| Formula | Symmetry | System | Functional | Minimum optical phonon frequency ω_min at the Γ point (imaginary modes negative) [cm⁻¹] |
|---|---|---|---|---|
| MgZn4SeTe4 | Imm2, #44 | +2.4% uniaxial strain along [001], other dimensions held | PBEsol | 36.43 |